At the r2SCAN shifted to the HSE06 gap level, monoclinic Bi6MgO16S2 [C2] shows a refractive index at 589 nm (at 5° from a) of 2.03, a refractive index at 589 nm (along b) of 2.10 and a refractive index at 589 nm (nearly perpendicular to the ab plane) of 2.15.
According to r2SCAN+rVV10 shifted to the HSE06 gap, monoclinic HgKBr2Cl [P2_1/m] has a refractive index at 589 nm (at 5° from c) of 1.86, a refractive index at 589 nm (along b) of 1.88 and a refractive index at 589 nm (nearly perpendicular to the bc plane) of 2.03.
According to r2SCAN shifted to the HSE06 gap+SOC, SrCaPbCl6 [P42nm] has a refractive index at 589 nm (across c) of 1.80 and a refractive index at 589 nm (along c) of 1.84.
According to r2SCAN shifted to the HSE06 gap, CaSiN2 [P21/c] has a refractive index at 589 nm (at 5° from c) of 2.08, a refractive index at 589 nm (nearly perpendicular to the bc plane) of 2.09 and a refractive index at 589 nm (along b) of 2.10.